Calculated properties

Cs2KLiSe2 (Ibam); r²SCAN+rVV10; closest Li–Se contact distance: 2.76 angstrom; closest K–Se contact distance: 3.16 angstrom; closest Cs–Se contact distance: 3.51 angstrom
Co2 In5 Y1 (Immm); r2SCAN; closest Co–In contact distance: 2.57 angstrom; closest Y–Co contact distance: 3.30 angstrom
Ag5Au4Sn (P-1); r2SCAN; closest Ag–Au contact distance: 2.89 angstrom; smallest silver–silver separation d$_{min}$: 2.91 angstrom; closest Au–Sn contact distance: 2.91 angstrom
Mg1 Ni1 Sc3 (P2$_{1}$/m); r2SCAN; closest Sc–Ni contact distance: 2.49 angstrom; closest Sc–Mg contact distance: 3.09 angstrom
Cu3 Zr1 (Pmmn); r2SCAN; smallest copper–copper separation d$_{min}$: 2.50 angstrom; closest Zr–Cu contact distance: 2.68 angstrom
Co1 Fe1 O7 P2 (P1); r²SCAN+U; closest P–O contact distance: 1.51 angstrom; closest Co–O contact distance: 2.00 angstrom; closest Fe–O contact distance: 2.04 angstrom
Au2 Hf1 Pd6 (C2/m); r2SCAN; closest Hf–Pd contact distance: 2.74 angstrom; smallest palladium–palladium separation d$_{min}$: 2.74 angstrom; closest Pd–Au contact distance: 2.76 angstrom
Sr2Y2Ge2O (I4/mmm); r2SCAN; closest Y–O contact distance: 2.32 angstrom; closest Sr–O contact distance: 2.90 angstrom; closest Y–Ge contact distance: 3.09 angstrom